Crystal, Space group, System, Method, Result
MgPd3Au3, P63/m, "Cd substituting for Pd, 1 in 12", rMS-RPBEl, electronic density of states near the Fermi level (within about 0.4 eV) 0.363 states/eV per atom
La3Ni8Sn, Cm, "neutral Ni vacancy (site 4 of 4), 36-atom cell", r2SCAN, mean outward displacement of first-shell atoms from the defect site 0.002 Å; displacement d_max of the most displaced host atom 0.499 Å
CaNi5Al7, C2, "Si substituting for Al (next to 6 Al and 4 Ni), 1 in 14", r2SCAN, lattice parameter a 9.861 Å; lattice parameter b 8.425 Å; lattice constant c 4.952 Å; average nearest-neighbor distance at the 10-coordinate dopant site 2.558 Å; volume change per atom -1.029 %
Fe2Pt2PdNi3, "P4mm, tetragonal", -, PBEsol, lattice parameter a 3.747 Å; lattice constant c 7.133 Å